DFT results

Crystal	Space group	Case	lab value	Functional	Result
SnGe2SiO8	C2/m	+0.5% uniaxial strain along [001]	-	PBEsol	maximum first-shell O–neighbour separation r$_{max}$ 2.037 angstrom; mean ε$_{trans}$ -0.167 %
lithium aluminum oxide LiAlO$_2$	Cmmm, no. 65	-	-	HSE06@PBE	calculated E$_g$^dir 5.742 eV
niobium tungsten rhenium sulfide NbWReS$_6$	-	freestanding sheet, ΔL/L$_0$ = +1% along the in-plane direction orthogonal to a shortest lattice vector, other dimensions clamped	-	PBE	electron affinity (EA) 4.47 eV
hexagonal BaCl$_2$	-	-	BaCl2 (Pnma): bulk modulus = 47.2 GPa	PBEsol	K$_0$ 38 GPa